Q: What does transition-state theory on r2SCAN+rVV10 (no better than guessing on published processes) give for the initial uptake of HfI4 after the inhibitor bis(dimethylamino)dimethylsilane (100 Pa; a full layer wherever it stays) on clean Cu(111) vs. amorphous HfO2 with 6.7 OH/nm² (precursor partial pressure 10 Pa) (remark: this method missed its lab check on sticking probabilities; first steps on ideal surfaces, not a film's selectivity; one patch of a glass that a learned potential made; this approach missed its lab check on selectivity; uptake on Cu(111) may be too high; uptake on HfO2 may be too high)?
A: The log10[uptake rate on Cu(111) / uptake rate on HfO2] at 150 °C is 0.0, the log10[uptake rate on Cu(111) / uptake rate on HfO2] at 250 °C is 0.0 and the log10[uptake rate on Cu(111) / uptake rate on HfO2] at 350 °C is 0.0.